{"formula": "lanthanum copper aluminum oxide (La2CuAlO6)", "sg": "R32", "xc": "r2SCAN+U", "volumetric mass density [g/cm³]": 6.85, "E_compound − E_competing phases [meV atom⁻¹]": 27}
{"formula": "zirconium tungsten carbide (ZrWC2)", "sg": "P4/mmm", "xc": "DFT (r2SCAN)", "formation energy from the elements [eV per atom]": -0.35}